the (210) AgBiS₂ surface (P4/mmm, #123) was studied in r2SCAN+rVV10 (remark: perhaps lowered by a distortion), where its surface energy γ equals 0.44 J m-2. Within the study of doping limits (r2SCAN, against HSE06's band edges), Cu₃GaO₆Sc₂ (P6₃22, #182) is found to have a p-type pinning energy relative to the VBM of -0.54 eV and a depth of the n-type pinning level below the bottom of the conduction band of 2.14 eV. pyrite-type RhSe₂ (Pa3̄, #205) was studied in r2SCAN+rVV10, where its heat of formation equals -0.48 eV atom⁻¹. NaCl-type HLu was studied in r²SCAN, where its atomic volume equals 13.5 Å³/atom. the (111) B₃ScW surface (Cmcm, #63) was studied in r²SCAN, where its surface energy γ equals 2.73 J m-2. YMg2SbN4 (P2/c) was studied in r2SCAN+rVV10, where its net magnetization equals 0.00 μB per atom. Cu₂F₆Ti (P4₂/mnm, #136) was studied in r²SCAN, where its mass per unit volume equals 4.35 g/cm3 and its cohesive energy of the solid equals 4.50 eV atom⁻¹. Within r2SCAN+U, scaled to measurement, MgSbF5 (P21/c) is found to have a r2SCAN+U-derived photon energy of Mn(II) emission of 2.08 eV. Within r²SCAN, B₈HfIn₆NiO₂₄ (R3̄, #148) (remark: the magnetic order is undecided) is found to have a net magnetization of 0.05 μB per atom. Ca₃N₄ (P1̄, #2) was studied in r²SCAN, where its computed bandgap equals 0.19 eV. AlC₄Zr₆ (Cmcm, #63) was studied in r²SCAN, where its heat of formation equals -0.86 eV atom⁻¹. BIr₂Li₂ (P4/mbm, #127) was studied in r²SCAN, where its net magnetization equals 0.00 μB per atom. Within r²SCAN, CsMg4B3N6 (Immm) is found to have a mass per unit volume of 2.75 g/cm3, a formation energy with respect to competing phases of 56 meV atom⁻¹ and a cohesive energy of the solid of 4.90 eV atom⁻¹. Within r²SCAN, the (107) NiPd₂Pt₂ surface (I4/mmm, #139) is found to have a surface energy γ of 1.79 J m-2. Within r²SCAN, FeNiP₆ (C2/m, #12) is found to have a heat of formation of -0.40 eV atom⁻¹. Within PBE0, Ca₁₆Hf₁₅O₄₈Po (P1̄, #2) is found to have a net magnetization of 0.00 μB per atom.